Formula, Symmetry, Case, Theory, Remark, Result, experiment
LaSc3InN5, "C2/m, monoclinic", -, DFT-r2SCAN, -, energy of formation -1.6 eV per atom, -
LiFeP2O7, "Aem2, orthorhombic", -, r2SCAN+U, -, net moment 0.0 μB per atom, -
ZnInGeN3, "Cc, monoclinic", -, DFT-r2SCAN, -, net moment 0.0 μB per atom, -
HfSn3, Pmmm, -, DFT-r2SCAN, -, net moment 0.0 μB per atom, -
Cu2NiF8, "P2_1, monoclinic", -, r2SCAN+U, -, shear modulus 44 GPa; Young's modulus 109 GPa, -
Ni2Pd5Cu4Au, "P4/mmm, tetragonal", "double counting: fixed, bands: pbesol, kelvin: 600", PBEsol+DMFT at 600 K with a fixed double counting, -, "magnetic ions' share of the states at the poorer edge of the gap by DMFT, taken as 0 if there is no gap or a wide band sets it 0.00 %", -
ZnGa2S4, Imma, -, DFT-HSE06, -, calculated least direct gap 0.61 eV, -
TbTiTaN4, "Pnma, orthorhombic", -, r2SCAN+rVV10, 4f moments left out, net moment 0.0 μB per atom, -
AuBS2, I-42d, -, DFT-r2SCAN, -, energy of formation -0.1 eV per atom, -
Zn2MnWS6, "C2, monoclinic", -, r2SCAN+rVV10, -, energy of formation -0.7 eV per atom, -
Sc4Nb2C3O3, "P-3m1, trigonal", -, DFT-r2SCAN, -, shear modulus 145 GPa; Young's modulus 354 GPa, -
CaCO3, "P2_1/c, monoclinic", -, an optimally tuned hybrid (PBE-based), -, "calculated excess of the least direct gap over the band gap, by the optimally tuned hybrid 0.29 eV; tuned share of exact exchange at short range 34.8 %; spread of the Wannier function that it's tuned on 0.90 Å²", -
ordered Mg0.5Cd0.5As4 (1-11) surface, "P-1, triclinic", -, r2SCAN+rVV10, -, work function 5.1 eV, -
Cu2Ge2O5, "C2, monoclinic", -, DFT-r2SCAN, -, energy of formation -1.3 eV per atom, -
LiCuMn2O4, "C2/m, monoclinic", -, r2SCAN+U, -, density 4.89 g/cm³; energy above competing phases 10 meV/atom, -
Cu15Fe3Sc15GaAlTiO38N, "P3, trigonal", -, r2SCAN+U, -, bulk modulus 149 GPa, -
Tb2Ti2O7, "C2/m, monoclinic", -, B3LYP, -, density 5.20 g/cm³, Tb2Ti2O7 (Fd-3m): density = 6700 kg/m³
CaMoO3, "P2_1/m, monoclinic", -, DFT-r2SCAN, -, strongest hopping in the frontier d bands 1.647 eV; spread of the frontier d orbitals' levels 0.41 eV; width W of the frontier d bands 3.69 eV; dimensions in which the strong hoppings join the ions 0.00, -
SiF4, Pbcn, -, DFT-HSE06, -, calculated band gap 10.3 eV, -
Ta2Ir5Si, Cmcm, -, "a learned potential, on a structure that the potential relaxed and DFT didn't", -, "volume by a learned potential, on a structure that it relaxed and DFT didn't 14.77 Å³ per atom; formation energy by a learned potential, on a structure that it relaxed and DFT didn't -0.420 eV per atom; energy above rivals by a learned potential, on a structure that it relaxed and DFT didn't 313 meV per atom", -
NiScRhO5, "Cc, monoclinic", -, r2SCAN+U, -, volume 10 Å³ per atom, -
MgFeCu2, "I-4m2, tetragonal", -, DFT-r2SCAN, -, density 6.46 g/cm³; energy above competing phases 306 meV/atom; cohesive energy 3.33 eV/atom; states at Fermi level 0.34 per eV per atom, -
HfCu2, "I4/mmm, tetragonal", no spin, DFT-r2SCAN, -, volume 15 Å³ per atom, -
YPtCrO5, "P-1, triclinic", -, r2SCAN+U, -, density 7.94 g/cm³; energy above competing phases 107 meV/atom, -
CoAlCr2N4, "R-3m, rhombohedral", -, DFT-r2SCAN, -, calculated band gap 0.8 eV, -
Cr3SnS3, "Cm, monoclinic", -, DFT-r2SCAN, -, net moment 0.0 μB per atom, -
In4C3H10SF12, "Cm, monoclinic", -, DFT-r2SCAN, -, volume 12 Å³ per atom, -
Na2CuNiF6, "P2_1/c, monoclinic", -, DFT-r2SCAN, -, shear modulus 31 GPa; Young's modulus 82 GPa, -
La2MoO6, "P-3, trigonal", -, DFT-r2SCAN, -, "share of the positive part of the expansion at 300 K that modes with a negative Grüneisen parameter cancel, by r2SCAN 0.00 %", -
PaMn2GaGe (105) surface, "I4mm, tetragonal", -, DFT-r2SCAN, -, surface energy 1.7 J/m², -
Ti3H2Se3, "P-62m, hexagonal", -, DFT-r2SCAN, -, energy of formation -0.9 eV per atom, -
Ni2WO6, "P-3, trigonal", -, r2SCAN+U, -, density 5.59 g/cm³; energy above competing phases 71 meV/atom, -